{"compound": "cubic Sb3Sc4Se", "space_group": "Pm-3m, #221", "system": "on the lattice of Sc4As3Se", "method": "HSE06", "computed VBM–CBM gap [eV]": 0.00}